DFT results

DFT-PBEsol gives tetragonal TaWC2 [P4/mmm, no. 123] ((001) plane strained biaxially by +1.5%, remaining dimensions unchanged) a DOS within ~0.2 eV of E_F of 0.408 states/eV per atom, a ⟨v_F⟩ of 8.171 10⁵ m/s and a ⟨σ_∥⟩ (tension positive) of 13.33 GPa.